Si4C3Ge (Cm, no. 8), +3.6% shear strain between [100] and [010]
functional: PET-OMat-S (machine-learned potential)
total energy per atom referenced to zero strain: 5.264 meV per atom
shearing stress (τ): 3.603 GPa

ordered TaAs0.5P0.5 (Imm2, no. 44), +4.5% uniaxial strain along [010]
functional: r²SCAN
total energy per atom referenced to zero strain: 22.74 meV per atom
applied uniaxial stress (σ > 0 for tension): 9.950 GPa

cubic perovskite BaTiO3, -1.2% biaxial strain in the (001) plane
functional: PBE
total energy per atom referenced to zero strain: 3.853 meV per atom
⟨σ_∥⟩ (tension positive): -3.961 GPa

EuGe2-type CaSi2 (P-3m1), -2.25% biaxial strain in the (11-20) plane
functional: MACE-MPA-0 (machine-learned potential)
total energy per atom referenced to zero strain: 8.087 meV per atom
⟨σ_∥⟩ (tension positive): -2.795 GPa

PtPdSe4 (P21/c), +1% biaxial strain in the (001) plane, other dimensions held
functional: rev-vdW-DF2
total energy per atom referenced to zero strain: 1.662 meV per atom
⟨σ_∥⟩ (tension positive): 1.226 GPa

CdZnCl4 (C2/m), +1.5% shear strain between [010] and [001]
functional: PBE+D3(BJ)
total energy per atom referenced to zero strain: 0.320 meV per atom
shearing stress (τ): 0.309 GPa

Si7C (C2/m, no. 12), +0.75% biaxial strain in the (001) plane
functional: MACE-MPA-0 (machine-learned potential)
total energy per atom referenced to zero strain: 0.972 meV per atom
⟨σ_∥⟩ (tension positive): 1.161 GPa

PbSrHfNbO6 (F-43m, no. 216), -1.5% biaxial strain in the (001) plane, other dimensions held
functional: MACE-MPA-0 (machine-learned potential)
total energy per atom referenced to zero strain: 7.872 meV per atom
⟨σ_∥⟩ (tension positive): -6.188 GPa

ordered Hf0.8Zr0.2Se2 (P-3m1, no. 164), -1.6% biaxial strain in the (0001) plane
functional: rev-vdW-DF2
total energy per atom referenced to zero strain: 5.840 meV per atom
⟨σ_∥⟩ (tension positive): -2.309 GPa

AgCu2Sn (Pm, no. 6), +3.6% uniaxial strain along [001]
functional: r²SCAN
remark: doubtful
total energy per atom referenced to zero strain: 2.919 meV per atom

SbI3, 2D sheet, +1.6% biaxial strain in its plane
functional: LDA
total energy per atom referenced to zero strain: 1.680 meV per atom
average in-plane stress (tensile positive): 0.303 N/m

MgCd2ZnO4 (Pm, no. 6), +5.4% shear strain between [100] and [010]
functional: r²SCAN
total energy per atom referenced to zero strain: 3.573 meV per atom
shearing stress (τ): 1.513 GPa

Mg4SSeTe2 (P-42m, no. 111), +1% biaxial strain in the (001) plane
functional: LDA
total energy per atom referenced to zero strain: 0.624 meV per atom
⟨σ_∥⟩ (tension positive): 0.370 GPa

In2Ga2P3As (R3m, no. 160), -3% biaxial strain in the (0001) plane
functional: PBEsol
total energy per atom referenced to zero strain: 21.07 meV per atom
⟨σ_∥⟩ (tension positive): -4.895 GPa

Hf2GeSiO8 (I-4, no. 82), +3% biaxial strain in the (110) plane
functional: MACE-MPA-0 (machine-learned potential)
total energy per atom referenced to zero strain: 19.71 meV per atom
⟨σ_∥⟩ (tension positive): 9.767 GPa

wurtzite ZnS (P63mc), -1.2% uniaxial strain along [11-20]
functional: PET-OMAD-S (machine-learned potential)
total energy per atom referenced to zero strain: 0.840 meV per atom
applied uniaxial stress (σ > 0 for tension): -1.179 GPa

TiSnS3Te (P3m1, no. 156), +1% biaxial strain in the (0001) plane
functional: LDA
total energy per atom referenced to zero strain: 1.818 meV per atom
⟨σ_∥⟩ (tension positive): 1.444 GPa

BiRuO3 (R3c, no. 161), +1.6% biaxial strain in the (0001) plane
functional: MACE-MPA-0 (machine-learned potential)
total energy per atom referenced to zero strain: 4.387 meV per atom
⟨σ_∥⟩ (tension positive): 3.409 GPa

In5Ga3Te3Se5 (Cm, no. 8), -3% uniaxial strain along [010]
functional: SevenNet-l3i5+D3(BJ) (machine-learned potential)
total energy per atom referenced to zero strain: 3.386 meV per atom
applied uniaxial stress (σ > 0 for tension): -1.199 GPa

SiO2 (C2221, no. 20), +3% uniaxial strain along [001], other dimensions held
functional: LAK
total energy per atom referenced to zero strain: 2.208 meV per atom
applied uniaxial stress (σ > 0 for tension): 2.070 GPa

ordered Ge0.5Si0.5O2 (P63, no. 173), -1.5% biaxial strain in the (0001) plane
functional: MACE-MPA-0 (machine-learned potential)
total energy per atom referenced to zero strain: 1.814 meV per atom
⟨σ_∥⟩ (tension positive): -1.159 GPa

FePd (R-3m, no. 166), -3% biaxial strain in the (0001) plane, other dimensions held
functional: MEAM (force field)
total energy per atom referenced to zero strain: 39.79 meV per atom
⟨σ_∥⟩ (tension positive): -17.12 GPa

HfSiO4 (Fmmm), -2.4% uniaxial strain along [010]
functional: MACE-MPA-0 (machine-learned potential)
total energy per atom referenced to zero strain: 2.139 meV per atom
applied uniaxial stress (σ > 0 for tension): -1.151 GPa

Li7Mg (P-6m2, no. 187), +2.4% biaxial strain in the (0001) plane
functional: PBEsol
remark: doubtful: the k-mesh, or the interpolation on it, may be too coarse
total energy per atom referenced to zero strain: 2.763 meV per atom
⟨σ_∥⟩ (tension positive): 0.753 GPa